{"formula": "MgZn3Se4", "sg": "P-43m", "case": "Si on Mg's site, an ordered alloy", "xc": "DD-RSH-CAM", "Si–Se nearest-neighbour bond length for charge +2 [Å]": 2.29, "Si displacement from the ideal lattice site, charge state +2 [Å]": 0.02, "Si–Se nearest-neighbour bond length for charge 0 [Å]": 2.42, "Si displacement from the ideal lattice site, charge state 0 [Å]": 1.54}